BEEF-vdW run on trigonal K₂BaO₂ (P3̄m1, trigonal) finished: bulk modulus K = 21 GPa
r²SCAN run on MgLi2SiTe4 (I-42m), +2% uniaxial strain along [100], other dimensions held (remark: without LO-TO splitting) finished: highest phonon wavenumber at q = 0 (without LO–TO splitting) = 375 1/cm
HSE06 run on MgRuO4F (C2/m) finished: V/N = 15.6 Å^3/atom
r²SCAN run on trigonal SrInBi (P3m1, trigonal) finished: V/N = 35.2 Å^3/atom